At the r2SCAN meta-GGA level, Na5ErMo4O16 [I41/a] shows a volume of 14.0 Å³/atom.

At the r2SCAN+rVV10 level, triclinic Na₅Li(C₂O₄)₃ [P1̄, triclinic] shows a density of 2.44 g/cm³, an energy above competing phases of 35 meV/atom and a cohesive energy of 5.34 eV/atom.